Calculated properties

Q: What does r²SCAN give for Ga$_{6}$N$_{5}$P in R3, #146?
A: The lattice constant a is 5.707 Å and the unit-cell edge length c is 16.14 Å.

Q: What does r²SCAN give for a Ga atom occupying a Sn lattice site (GaSn) in Mg$_{2}$Sn$_{2}$PAs$_{3}$ in C2, #5 (1 out of 8)?
A: The lattice constant a is 13.18 Å, the length of lattice vector b is 6.026 Å, the unit-cell edge length c is 5.999 Å, the mean dopant-site bond length (CN = 4) is 2.446 Å and the relative change in mean atomic volume is -1.363 %.

Task: estimate the r²SCAN result for YPtZnAl$_{2}$ in I4mm, #107.
Answer: lattice constant a 4.108 Å, unit-cell edge length c 10.93 Å, density ρ 7.263 g/cm^3, average distance from each atom to its closest neighbor 2.611 Å and shortest interatomic distance 2.486 Å

Task: estimate the r²SCAN result for RhCu$_{5}$ in P4/mmm, #123.
Answer: lattice constant a 2.596 Å, unit-cell edge length c 10.61 Å, density ρ 9.771 g/cm^3, average distance from each atom to its closest neighbor 2.526 Å and shortest interatomic distance 2.510 Å

Q: What does r²SCAN give for a Ti atom occupying an Y lattice site (TiY) in ThSi2-type YSi$_{2}$ in I4$_{1}$/amd, #141 (1 out of 10)?
A: The lattice constant a is 3.907 Å, the unit-cell edge length c is 14.83 Å, the mean dopant-site bond length (CN = 12) is 3.038 Å and the relative change in mean atomic volume is -1.636 %.

Q: What does r²SCAN give for Ti4AuInC2 in P-6m2?
A: The lattice constant a is 3.099 Å and the unit-cell edge length c is 13.88 Å.

Q: What does r²SCAN give for W$_{3}$CrB$_{4}$ in Imm2, #44?
A: The lattice constant a is 3.073 Å, the length of lattice vector b is 3.088 Å, the unit-cell edge length c is 16.63 Å, the density ρ is 13.61 g/cm^3, the average distance from each atom to its closest neighbor is 2.063 Å and the shortest interatomic distance is 1.842 Å.

Task: estimate the r²SCAN result for Ti$_{3}$Co$_{2}$Au$_{3}$ in P-62m, #189.
Answer: lattice constant a 6.837 Å, unit-cell edge length c 2.945 Å, density ρ 11.87 g/cm^3, average distance from each atom to its closest neighbor 2.577 Å and shortest interatomic distance 2.521 Å

Q: What does PBEsol give for Ti substituting for Sc in LaScZn4 in F-43m (1 in 4)?
A: The lattice constant a is 7.561 Å, the mean dopant-site bond length (CN = 16) is 3.150 Å and the relative change in mean atomic volume is -0.958 %.

Task: estimate the r²SCAN result for an O atom occupying a N lattice site (ON) in Ga$_{3}$AlN$_{3}$P in R3m, #160 (1 out of 12).
Answer: lattice constant a 6.727 Å, unit-cell edge length c 8.271 Å, mean dopant-site bond length (CN = 4) 2.259 Å and relative change in mean atomic volume 1.150 %

Q: What does r²SCAN give for Zr substituting for Nb in TaNb2W4Mo in Pmmm (1 in 8)?
A: The lattice constant a is 4.532 Å, the length of lattice vector b is 4.556 Å, the unit-cell edge length c is 6.431 Å, the mean dopant-site bond length (CN = 8) is 2.813 Å and the relative change in mean atomic volume is 0.507 %.

Q: What does r²SCAN give for Hf3VN4 in R-3m?
A: The lattice constant a is 3.165 Å and the unit-cell edge length c is 60.49 Å.

Task: estimate the r²SCAN result for Cd substituting for Al (site 1 of 2) in Hf12TiAl3 in P4/mmm (1 in 6).
Answer: lattice constant a 4.353 Å, unit-cell edge length c 17.40 Å, mean dopant-site bond length (CN = 12) 3.096 Å and relative change in mean atomic volume 0.612 %

Q: What does r²SCAN give for ZrV$_{4}$Mo in F-43m, #216?
A: The lattice constant a is 7.151 Å.

Task: estimate the r²SCAN result for VMo$_{8}$ in I4/mmm, #139.
Answer: lattice constant a 9.393 Å, unit-cell edge length c 3.134 Å, density ρ 9.833 g/cm^3, average distance from each atom to its closest neighbor 2.701 Å and shortest interatomic distance 2.698 Å

Task: estimate the r²SCAN result for Ba$_{2}$Pt$_{6}$GaGe in R-3m, #166.
Answer: lattice constant a 6.732 Å and unit-cell edge length c 16.70 Å

Task: estimate the r²SCAN result for Sb substituting for Sn in Nb6IrSn in Pm-3 (1 in 4).
Answer: lattice constant a 5.218 Å, mean dopant-site bond length (CN = 12) 2.923 Å and relative change in mean atomic volume -0.072 %

Task: estimate the r²SCAN result for ScFe2Pt9 in P4/mmm (remark: not the ground state).
Answer: lattice constant a 3.923 Å and unit-cell edge length c 11.75 Å

Task: estimate the r²SCAN result for Y$_{2}$AuP$_{2}$O in C2/m, #12.
Answer: lattice constant a 14.85 Å, length of lattice vector b 4.118 Å and unit-cell edge length c 9.528 Å

Q: What does PBEsol give for FeNi$_{5}$Ga$_{2}$ in I4/mmm, #139?
A: The lattice constant a is 3.675 Å, the unit-cell edge length c is 13.29 Å, the density ρ is 9.042 g/cm^3, the average distance from each atom to its closest neighbor is 2.466 Å and the shortest interatomic distance is 2.461 Å.

Task: estimate the r²SCAN result for a Re atom occupying a Ga lattice site (ReGa) in InGaO$_{3}$ II (12.5% Re-doped).
Answer: lattice constant a 3.355 Å, unit-cell edge length c 12.09 Å, mean dopant-site bond length (CN = 5) 2.052 Å and relative change in mean atomic volume 1.698 %

Task: estimate the HSE06 result for a 2D form of ScSiSe$_{3}$.
Answer: lattice constant a 6.498 Å and out-of-plane distance between the outermost atoms 3.435 Å

Task: estimate the r²SCAN result for ordered Sn$_{0.5}$Ge$_{0.5}$ in Cm, #8.
Answer: lattice constant a 14.36 Å, length of lattice vector b 4.322 Å and unit-cell edge length c 6.144 Å

Q: What does r²SCAN give for Au2Al in Cmc21?
A: The lattice constant a is 3.377 Å, the length of lattice vector b is 8.894 Å, the unit-cell edge length c is 6.883 Å, the density ρ is 13.52 g/cm^3, the average distance from each atom to its closest neighbor is 2.657 Å and the shortest interatomic distance is 2.615 Å.